DFT results

crystal; symmetry; case; theory; remark; result
monoclinic Ag2B2SeTe3; C2, no. 5; under biaxial strain of +3% in the (001) plane, other dimensions fixed; PBEsol; -; "strain energy Es 15.86 meV per atom; avg. in-plane stress (+ = tension) 3.683 GPa"
cubic titanium trialuminide; Pm-3m, no. 221; cell parameters taken from TiRu3; PBEsol; -; lowest zone-center optical phonon frequency (negative if imaginary) 309.5 cm^-1
rhombohedral Cs3Rb2CuSb2; R-3m, no. 166; +4.5% shear, axes [0001] and [11-20]; r²SCAN; -; ε(0) 12.8
TiNb3Ru; R3m; -; WC; doubtful: it includes the strain energy of another functional's geometry; ΔE_mix vs. R-3m Ti4Ru and R-3m Nb4Ru 23.28 meV per atom
orthorhombic Mn3Fe2NiAl6; Cmmm, no. 65; -; PBEsol; -; ΔHf -0.37 eV per atom
rhombohedral Ba2AuO2F; R-3m, no. 166; -; DD-RSH-CAM; -; computed band gap Eg 5.06 eV
tetragonal Sc2PdCu; P4/mmm, no. 123; cell parameters taken from Sc2PdAg; PBEsol; -; "density of electronic states g(E) within roughly 0.2 eV on either side of the Fermi level 0.818 states/eV per atom; average Fermi velocity 4.476 10⁵ m/s; orientationally averaged unscreened plasma frequency 5.540 eV; Drude plasma frequency for light polarized in the basal plane 5.649 eV; bare c-axis plasma frequency ωp,c 5.314 eV; ρ × λ (directional average) 8.468 10⁻¹⁶ Ω m²"
CdZn3S4; Amm2; -1.6% biaxial strain in the (001) plane; r²SCAN; without LO-TO splitting; highest optical phonon frequency at Γ 340 cm^-1